With GGA-PBEsol, we obtain for tetragonal HfFePd6 in #123 (-0.8% (001) biaxial strain) a lattice strain perpendicular to the (001) planes of 0.946 %. With r²SCAN, we obtain for Sr2Ti2Sb2OF2 in I4/mmm (+1.5% biaxial strain in the (001) plane) a lattice strain perpendicular to the (001) planes of -1.627 %. Calculations on tetragonal Sr2Zn3Ga4Si in #115 (+1.6% (001) biaxial strain) with r²SCAN yield a lattice strain perpendicular to the (001) planes of -1.050 %. With GGA-PBEsol, we obtain for MnFeCo3Ni3 in P4mm (+2.4% biaxial strain in the (001) plane) a lattice strain perpendicular to the (001) planes of -2.651 %. With GGA-PBEsol, we obtain for CuAu-ordered Ga2PAs (+2% (001) biaxial strain) a lattice strain perpendicular to the (001) planes of -1.824 %. With r²SCAN, we obtain for tetragonal ZrAu4 in #87 (+1% (001) biaxial strain) a lattice strain perpendicular to the (001) planes of -1.550 %. Calculations on K2LiScBr6 in I4/m (+0.75% biaxial strain in the (001) plane) with HSE yield a lattice strain perpendicular to the (001) planes of -0.793 %. With r²SCAN, we obtain for tetragonal La2InO2 in #139 (+0.8% (001) biaxial strain) a lattice strain perpendicular to the (001) planes of -1.607 %. With r²SCAN, we obtain for HfWO4 in P4/nmm (-1% biaxial strain in the (001) plane) a lattice strain perpendicular to the (001) planes of 0.616 %. With GGA-PBEsol, we obtain for scheelite-type NaO4I (+0.5% (001) biaxial strain) a lattice strain perpendicular to the (001) planes of -0.368 %. With HSE, we obtain for FeSbO4 in I41md (+1.2% biaxial strain in the (001) plane) a lattice strain perpendicular to the (001) planes of -0.792 %. With HSE, we obtain for tetragonal Na2SiMoN4 in #82 (+4.5% (001) biaxial strain) a lattice strain perpendicular to the (001) planes of -4.489 %. Calculations on tetragonal EuCo4P3 in #123 (-2% (001) biaxial strain) with GGA-PBEsol yield a lattice strain perpendicular to the (001) planes of 2.718 %. Calculations on tetragonal Li2CN2 in #139 (+0.5% (001) biaxial strain) with GGA-PBEsol yield a lattice strain perpendicular to the (001) planes of -0.316 %. Calculations on In4SbSe3 in I4/mmm (-0.5% biaxial strain in the (001) plane) with r²SCAN yield a lattice strain perpendicular to the (001) planes of 0.428 %. Calculations on tetragonal Mn2Au3 in #139 (+1% (001) biaxial strain) with GGA-PBEsol yield a lattice strain perpendicular to the (001) planes of -1.064 %. With r²SCAN, we obtain for Ir5CuAl4 in P4/mmm (-0.5% biaxial strain in the (001) plane) a lattice strain perpendicular to the (001) planes of 0.440 %. With r²SCAN, we obtain for tetragonal YCoGa5 in #123 (+0.75% (001) biaxial strain) a lattice strain perpendicular to the (001) planes of -0.441 %. With GGA-PBEsol, we obtain for tetragonal CoNi5 in #123 (+0.5% (001) biaxial strain) a lattice strain perpendicular to the (001) planes of -0.552 %. With r²SCAN, we obtain for Ag2InSbSe4 in I-4m2 (-0.5% biaxial strain in the (001) plane) a lattice strain perpendicular to the (001) planes of 0.462 %. With r²SCAN, we obtain for tetragonal Mg3Y4Ga in #123 (+1.5% (001) biaxial strain) a lattice strain perpendicular to the (001) planes of -1.676 %. With GGA-PBEsol, we obtain for tetragonal MnPd5Si in #123 (+1.2% (001) biaxial strain) a lattice strain perpendicular to the (001) planes of -1.250 %. With GGA-PBEsol, we obtain for tetragonal FeIr4In3 in #123 (-2.4% (001) biaxial strain) a lattice strain perpendicular to the (001) planes of 3.445 %. With r²SCAN, we obtain for tetragonal BaZnSb2 in #129 (+2.4% (001) biaxial strain) a lattice strain perpendicular to the (001) planes of -2.080 %. With r²SCAN, we obtain for tetragonal In4Al2Sb3As3 in #115 (+2.4% (001) biaxial strain) a lattice strain perpendicular to the (001) planes of -2.526 %. With r²SCAN, we obtain for Cd2GeSiN4 in I-42m (+3% biaxial strain in the (001) plane) a lattice strain perpendicular to the (001) planes of -2.648 %. Calculations on tetragonal U2Rh2Sn in #127 (+1.5% (001) biaxial strain) with GGA-PBEsol yield a lattice strain perpendicular to the (001) planes of -2.051 %. Calculations on tetragonal ZrCoZn5 in #123 (-0.8% (001) biaxial strain) with r²SCAN yield a lattice strain perpendicular to the (001) planes of 1.188 %. Calculations on tetragonal CsRbIrCl4Br2 in #119 (+1.2% (001) biaxial strain) with r²SCAN yield a lattice strain perpendicular to the (001) planes of -1.495 %. With GGA-PBEsol, we obtain for tetragonal MnN in #139 (+2% (001) biaxial strain) a lattice strain perpendicular to the (001) planes of -0.885 %. With r²SCAN, we obtain for tetragonal BaAl4 in #139 (-1.5% (001) biaxial strain) a lattice strain perpendicular to the (001) planes of 0.877 %. With HSE, we obtain for AgAuZnSiS4 in I-4 (+2% biaxial strain in the (001) plane) a lattice strain perpendicular to the (001) planes of -2.410 %.